At the SevenNet-l3i5 (machine-learned potential) level, W2MoSi6 in C222 (remark: without LO-TO splitting) shows a highest zone-center phonon frequency of 350 cm⁻¹. According to EAM (force field), orthorhombic Fe$_4$Ni in Fmmm (remark: without LO-TO splitting) has a highest zone-center phonon frequency of 400 cm⁻¹. At the PET-MAD-S 1.6 (machine-learned potential) level, tetragonal RbNaF$_2$ in P4/mmm (remark: without LO-TO splitting) shows a highest zone-center phonon frequency of 296 cm⁻¹. According to MACE-MPA-0 (machine-learned potential), tetragonal In$_5$As$_4$Sb in I-4m2 (remark: without LO-TO splitting) has a highest zone-center phonon frequency of 207 cm⁻¹. According to DFT-PBEsol, VWN2 in Imm2 (remark: without LO-TO splitting) has a highest zone-center phonon frequency of 653 cm⁻¹. At the PET-MAD-S 1.6 (machine-learned potential) level, Sc3Al2N5 in C2/m (remark: without LO-TO splitting) shows a highest zone-center phonon frequency of 664 cm⁻¹. According to DFT-PBE, tetragonal Fe$_2$CoPd in P4/mmm (remark: without LO-TO splitting) has a highest zone-center phonon frequency of 247 cm⁻¹. According to MACE-MPA-0 (machine-learned potential), trigonal TaNbC in P3m1 (remark: without LO-TO splitting) has a highest zone-center phonon frequency of 560 cm⁻¹. According to PET-OMat-S (machine-learned potential), rhombohedral Ti$_2$Pt$_2$GeSi in R3m (remark: without LO-TO splitting) has a highest zone-center phonon frequency of 331 cm⁻¹. According to DFT-PBEsol, trigonal TaMoN$_2$ in P-3m1 (remark: without LO-TO splitting) has a highest zone-center phonon frequency of 602 cm⁻¹. At the DFT-PBEsol level, monoclinic Ga$_3$AlAs$_3$Sb in Cm (remark: without LO-TO splitting) shows a highest zone-center phonon frequency of 341 cm⁻¹. According to PET-MAD-S 1.6 (machine-learned potential), rhombohedral SnGeSSe in R3m (remark: doubtful: it relaxed to a cell whose proportions differ from the given one's by over 8%; without LO-TO splitting) has a highest zone-center phonon frequency of 241 cm⁻¹. At the DFT-PBEsol level, monoclinic Hf$_3$Zr$_2$TiN$_6$ in C2/m (remark: without LO-TO splitting) shows a highest zone-center phonon frequency of 567 cm⁻¹. At the PET-OMat-S (machine-learned potential) level, orthorhombic ZrTiNiSi$_3$ in Amm2 (remark: without LO-TO splitting) shows a highest zone-center phonon frequency of 395 cm⁻¹. At the PET-OMat-S (machine-learned potential) level, FeNiTe2 in P-3m1 (remark: without LO-TO splitting) shows a highest zone-center phonon frequency of 219 cm⁻¹. According to SevenNet-l3i5 (machine-learned potential), orthorhombic Cs$_3$HF$_2$ in Immm (remark: without LO-TO splitting) has a highest zone-center phonon frequency of 560 cm⁻¹. According to PET-MAD-S 1.6 (machine-learned potential), Ti2WSi6 in C2/m (remark: without LO-TO splitting) has a highest zone-center phonon frequency of 393 cm⁻¹. At the DFT-PBEsol level, trigonal FeCo$_2$Si$_6$ in P-3m1 (remark: without LO-TO splitting) shows a highest zone-center phonon frequency of 386 cm⁻¹. At the SevenNet-0+D3(BJ) (machine-learned potential) level, orthorhombic Sb$_4$S$_3$Se$_3$ in Pmn2$_1$ (remark: without LO-TO splitting) shows a highest zone-center phonon frequency of 267 cm⁻¹. According to DFT-PBE, tetragonal CeAgCuGe$_2$ in I-4m2 (remark: without LO-TO splitting) has a highest zone-center phonon frequency of 252 cm⁻¹. At the DFT-PBEsol level, PtPdSi in I-4m2 (remark: without LO-TO splitting) shows a highest zone-center phonon frequency of 335 cm⁻¹. According to PET-OMat-S (machine-learned potential), monoclinic In$_3$Al$_2$As$_4$Sb in Cm (remark: without LO-TO splitting) has a highest zone-center phonon frequency of 329 cm⁻¹. According to DFT-PBEsol, hexagonal ZrSiC$_2$ in P6$_3$mc (remark: without LO-TO splitting) has a highest zone-center phonon frequency of 802 cm⁻¹. According to DFT-PBEsol, MnFePtNi in P4mm (remark: without LO-TO splitting) has a highest zone-center phonon frequency of 266 cm⁻¹.